Formula	Symmetry	Case	Functional	Remark	Result
inverse spinel MgGa₂O₄	Imma	-2.4% uniaxial strain along [010]	r²SCAN	doubtful	hole conductivity effective mass (directional harmonic mean) 1.564 m_0
WMoO6	-	sheet, +1% uniaxial strain in its plane, at right angles to a shortest lattice vector	GGA-PBE	-	resulting in-plane strain in the transverse direction -0.195 %
alpha-Ti₂O₃	-	-	GGA-PBE	-	total DOS at the Fermi energy 0.413 states/eV per atom
AlSb	Pmmn	+0.8% biaxial strain in the (100) plane	GGA-PBEsol	-	density of states N(E) averaged over approximately EF ± 0.2 eV 0.484 states/eV per atom; ⟨vF⟩ 7.410 10⁵ m/s; energy relative to the unstrained structure 1.077 meV/atom; direction-averaged in-plane stress σip (positive for tension) 0.716 GPa
Cu1 F5 Li4	R-3m	-	PET-MAD-S 1.6 (machine-learned potential)	-	ΔHf -2.75 eV/atom
Au1 F4 Ga1	Cmmm	-	DFT-LDA	doubtful: the gap is so narrow that the bands may be inverted	hole conductivity effective mass (directional harmonic mean) 1.918 m_0
Ga4Al4P3As5	Pm	-	GGA-PBEsol	-	average volume per atom 21.8 Å^3/atom
Ba3 Mn1 O9 Sb2	C2/c	-	PBE+U	-	lattice parameter along the a axis 5.981 Å; lattice parameter b 10.34 Å; cell parameter along the c axis 14.80 Å; β (conventional cell) 91.60 deg